DFT results

VBiO<sub>2</sub>Se<sub>2</sub> (P-6m2, #187)
functional: PBE+D3(BJ)
E<sub>form</sub>: -0.68 eV/atom

Na<sub>6</sub>SbBi (P-6m2, #187)
functional: DFT-r2SCAN
E<sub>form</sub>: -0.54 eV/atom

CSi<sub>11</sub> (R3, #146)
functional: DFT-PBEsol
remark: doubtful: it includes the strain energy of another functional's geometry
E<sub>form</sub>: 0.10 eV/atom

SnMgPAs (R3m, #160)
functional: revTPSS
remark: doubtful: it includes the strain energy of another functional's geometry
E<sub>form</sub>: -0.23 eV/atom

Sn<sub>2</sub>Cs<sub>2</sub>Br<sub>3</sub>I<sub>3</sub> (Pmmm, #47)
functional: DFT (LDA)
E<sub>form</sub>: -1.34 eV/atom

TiZrO4 (P21/m)
functional: DFT (LDA)
E<sub>form</sub>: -3.62 eV/atom
lab value: TiZrO4 (Pbcn): formation enthalpy = -2024.1 kJ/mol (298 K)

Nb<sub>2</sub>AsP (P1, #1)
functional: PET-MAD-S 1.6 (machine-learned potential)
E<sub>form</sub>: -0.95 eV/atom

In3Al3N4P2 (P3m1)
functional: DFT (LDA)
E<sub>form</sub>: -0.50 eV/atom

Fe<sub>2</sub>YLaO<sub>6</sub> (P4/mmm, #123)
functional: DFT-PBE
E<sub>form</sub>: -2.29 eV/atom

V<sub>2</sub>S<sub>5</sub> (I4/mmm, #139)
functional: DFT (LDA)
E<sub>form</sub>: -0.48 eV/atom

Na2YAuCl6 (Fm-3m)
functional: WC
remark: doubtful: it includes the strain energy of another functional's geometry
E<sub>form</sub>: -1.56 eV/atom

Cr<sub>2</sub>CaP<sub>2</sub>O<sub>10</sub> (Fddd, #70)
functional: PBE+U
E<sub>form</sub>: -2.61 eV/atom

TlAuO<sub>2</sub> (P4mm, #99)
functional: rev-vdW-DF2
E<sub>form</sub>: -0.25 eV/atom

Pb2ZrTiO6 (Pmm2)
functional: rVV10
remark: doubtful: it includes the strain energy of another functional's geometry
E<sub>form</sub>: -2.61 eV/atom

MoWS<sub>2</sub>Te<sub>2</sub> (P-6m2, #187)
functional: rVV10
E<sub>form</sub>: -0.46 eV/atom

Fe<sub>2</sub>Sr<sub>2</sub>OS<sub>2</sub>F<sub>2</sub> (I4/mmm, #139)
functional: DFT-PBEsol
E<sub>form</sub>: -2.08 eV/atom

SiZr<sub>3</sub>O<sub>8</sub> (Pmmm, #47)
functional: DFT-PBEsol
E<sub>form</sub>: -2.96 eV/atom

WSnS<sub>2</sub>Se<sub>2</sub> (P-6m2, #187)
functional: PET-OMat-S (machine-learned potential)
remark: doubtful: it includes the strain energy of another functional's geometry
E<sub>form</sub>: -0.25 eV/atom

Hf2WTi2N5 (Imm2)
functional: DFT-PBEsol
remark: doubtful: it includes the strain energy of another functional's geometry
E<sub>form</sub>: -1.56 eV/atom

HgCd<sub>5</sub>Se<sub>6</sub> (P-3m1, #164)
functional: PET-OMAD-S (machine-learned potential)
E<sub>form</sub>: -0.40 eV/atom

Zr<sub>2</sub>SrBaO<sub>6</sub> (Fm-3m, #225)
functional: DFT-PBE
E<sub>form</sub>: -3.27 eV/atom

NbTaLi<sub>2</sub>O<sub>6</sub> (R-3, #148)
functional: DFT-PBE
E<sub>form</sub>: -2.69 eV/atom

HfGeO4 (Pnc2)
functional: SevenNet-0 (machine-learned potential)
E<sub>form</sub>: -2.57 eV/atom

HfZrSrBaO<sub>6</sub> (Pmmm, #47)
functional: DFT-PBEsol
E<sub>form</sub>: -3.43 eV/atom

Sn<sub>3</sub>Ge<sub>5</sub> (Pm, #6)
functional: DFT-PBE
remark: doubtful: it includes the strain energy of another functional's geometry
E<sub>form</sub>: 0.09 eV/atom

ScGa2AlO6 (R3)
functional: SevenNet-l3i5+D3(BJ) (machine-learned potential)
E<sub>form</sub>: -2.60 eV/atom

VAsF (Cmmm, #65)
functional: DFT-PBEsol
E<sub>form</sub>: -1.15 eV/atom

ThNi2P2 (P4/nmm)
functional: r2SCAN+rVV10
remark: doubtful: it includes the strain energy of another functional's geometry
E<sub>form</sub>: -1.10 eV/atom

GaCuO<sub>2</sub> (Cmc2<sub>1</sub>, #36)
functional: rev-vdW-DF2
E<sub>form</sub>: -1.20 eV/atom

CrSrSiO<sub>5</sub> (C2/c, #15)
functional: PBE+U
E<sub>form</sub>: -2.88 eV/atom

Ge2SSe (Pmn21)
functional: rVV10
E<sub>form</sub>: -0.34 eV/atom

Ni<sub>5</sub>Fe (P-3m1, #164)
functional: PET-OMat-S (machine-learned potential)
E<sub>form</sub>: -0.01 eV/atom